First-principles data

| Crystal | Space group | System | Functional | Remark | Result |
|---|---|---|---|---|---|
| intermetallic Au3InBi | P3m1 | biaxially strained by +3% in the (0001) plane | DFT-PBEsol | doubtful | energy relative to the unstrained cell 14.85 meV/atom |
| intermetallic Ni8Zn | I4/mmm | ε_[110] = -1%, uniaxial | PET-OMat-S (machine-learned potential) | - | energy relative to the unstrained cell 0.452 meV/atom; uniaxial stress, positive in tension -1.297 GPa |
| intermetallic Co5PdAl6 | Cmmm | ε_[010] = +0.5%, uniaxial | PET-OMat-S (machine-learned potential) | - | energy relative to the unstrained cell 0.142 meV/atom; uniaxial stress, positive in tension 0.775 GPa |
| Sn5Ge10Pb | P3m1 | biaxially strained by -1% in the (0001) plane | DFT-PBEsol | doubtful | energy relative to the unstrained cell 2.248 meV/atom |
| intermetallic Nb7Sn | I4/mmm | biaxially strained by +1.2% in the (110) plane | MACE-MPA-0 (machine-learned potential) | - | energy relative to the unstrained cell 3.688 meV/atom; mean in-plane stress, positive in tension 2.612 GPa |
| Pt5SSe8Te | P3m1 | +2% (0001) biaxial strain, out-of-plane dimension fixed | rev-vdW-DF2 | - | energy relative to the unstrained cell 11.36 meV/atom; mean in-plane stress, positive in tension 4.233 GPa |
| Bi2S3 | Pccn | +0.8% biaxial strain in the (001) plane | DFT-r2SCAN | - | energy relative to the unstrained cell 0.402 meV/atom; mean in-plane stress, positive in tension 0.336 GPa |
| intermetallic NbPt | Pmma | sheared by +2.4% between the [010] and [001] axes | PET-OMAD-S (machine-learned potential) | - | energy relative to the unstrained cell 1.906 meV/atom; shear stress 1.661 GPa |
| cubic perovskite KNbO3 | - | ε_[001] = +3%, uniaxial | PET-OMAD-S (machine-learned potential) | - | energy relative to the unstrained cell 11.92 meV/atom; uniaxial stress, positive in tension 9.657 GPa |
| CSi5 | C222 | biaxially strained by +1.5% in the (010) plane | DFT-PBEsol | - | energy relative to the unstrained cell 4.569 meV/atom; mean in-plane stress, positive in tension 2.947 GPa |
| Y2O2Te | I4/mmm | +2% biaxial strain in the (110) plane | PET-OMat-S (machine-learned potential) | - | energy relative to the unstrained cell 7.752 meV/atom; mean in-plane stress, positive in tension 3.005 GPa |
| NbP2 | C2/m | +3% biaxial strain in the (001) plane, other dimensions held | DFT-HSE06 | - | energy relative to the unstrained cell 33.75 meV/atom; mean in-plane stress, positive in tension 11.13 GPa |
| Heusler MnCo2Ge | - | biaxially strained by -1% in the (111) plane | SevenNet-0 (machine-learned potential) | - | energy relative to the unstrained cell 1.489 meV/atom; mean in-plane stress, positive in tension -2.104 GPa |
| MgZnO2 | P3m1 | +1.5% uniaxial strain along [11-20] | PET-OMAD-S (machine-learned potential) | - | energy relative to the unstrained cell 0.931 meV/atom; uniaxial stress, positive in tension 1.673 GPa |
| platinum gold oxide PtAuO2 | P2/m | ε_[001] = -1%, uniaxial | SevenNet-0 (machine-learned potential) | - | energy relative to the unstrained cell 0.464 meV/atom; uniaxial stress, positive in tension -0.868 GPa |
| Rb2SbSeCl5 | I4mm | +3.38% shear strain between [110] and [001] | DFT-r2SCAN | - | energy relative to the unstrained cell 0.936 meV/atom; shear stress 0.293 GPa |
| BiZnPTe | R-3m | biaxially strained by +1% in the (0001) plane | PET-OMat-S+D3(BJ) (machine-learned potential) | - | energy relative to the unstrained cell 1.327 meV/atom; mean in-plane stress, positive in tension 0.728 GPa |
| chalcopyrite CuAlS2 | I-42d | biaxially strained by -2% in the (110) plane | MACE-MPA-0 (machine-learned potential) | - | energy relative to the unstrained cell 6.632 meV/atom; mean in-plane stress, positive in tension -2.831 GPa |
| gallium indium aluminum nitride GaInAl2N4 | C2/m | ε_[001] = -0.75%, uniaxial | DFT-r2SCAN | - | energy relative to the unstrained cell 0.719 meV/atom; uniaxial stress, positive in tension -2.909 GPa |
| In4GaAs3Sb2 | Imm2 | biaxially strained by +0.75% in the (010) plane | PET-OMat-S (machine-learned potential) | - | energy relative to the unstrained cell 0.794 meV/atom; mean in-plane stress, positive in tension 0.692 GPa |
| niobium silicide Nb5Si3 | I4/mcm | biaxially strained by -2.4% in the (110) plane | MACE-MPA-0 (machine-learned potential) | - | energy relative to the unstrained cell 26.92 meV/atom; mean in-plane stress, positive in tension -11.48 GPa |
| GeBi6Te10 | R-3m | -1.2% biaxial strain in the (0001) plane | PET-MAD-S 1.6+D3(BJ) (machine-learned potential) | - | energy relative to the unstrained cell 1.764 meV/atom; mean in-plane stress, positive in tension -0.707 GPa |
| β-acetonitrile (C2H3N) | Cmc21 | ε_[010] = +4.5%, uniaxial | rVV10 | - | energy relative to the unstrained cell 0.968 meV/atom; uniaxial stress, positive in tension 0.678 GPa |
| lanthanum yttrium arsenide LaY5As6 | C2/m | biaxially strained by +1% in the (010) plane | PET-MAD-S 1.6 (machine-learned potential) | - | energy relative to the unstrained cell 2.462 meV/atom; mean in-plane stress, positive in tension 1.485 GPa |
| SiN2 | Pa-3 | +2.4% uniaxial strain along [001] | GFN1-xTB (tight binding) | - | energy relative to the unstrained cell 8.484 meV/atom; uniaxial stress, positive in tension 14.26 GPa |
| calcium niobium oxide Ca2Nb2O7 | C2/m | +2% (001) biaxial strain, out-of-plane dimension fixed | MACE-MPA-0 (machine-learned potential) | - | energy relative to the unstrained cell 6.546 meV/atom; mean in-plane stress, positive in tension 2.986 GPa |
| Ca2GeS4 | P21/m | ε_[001] = +2.4%, uniaxial | DFT-PBEsol | - | energy relative to the unstrained cell 2.459 meV/atom; uniaxial stress, positive in tension 1.556 GPa |
| indium nitride InN | - | sheared by +3% between the [11-20] and [1-100] axes | GFN1-xTB (tight binding) | - | energy relative to the unstrained cell 1.505 meV/atom; shear stress 0.923 GPa |
| Co2C | Pnnm | +1.6% uniaxial strain along [001], other dimensions held | SevenNet-l3i5 (machine-learned potential) | - | energy relative to the unstrained cell 2.659 meV/atom; uniaxial stress, positive in tension 5.820 GPa |
| Sc8Te3Se9 | C2 | +1.5% biaxial strain in the (010) plane | DFT-PBEsol | - | energy relative to the unstrained cell 3.020 meV/atom; mean in-plane stress, positive in tension 1.445 GPa |
| K2LiAg3V2O8 | P-4 | +2% (001) biaxial strain, out-of-plane dimension fixed | PET-OMat-S+D3(BJ) (machine-learned potential) | - | energy relative to the unstrained cell 5.347 meV/atom; mean in-plane stress, positive in tension 2.752 GPa |
| calcium nickel nitride CaNiN | P4/mmm | ε_[001] = +0.8%, uniaxial | MACE-MPA-0 (machine-learned potential) | - | energy relative to the unstrained cell 1.343 meV/atom; uniaxial stress, positive in tension 3.573 GPa |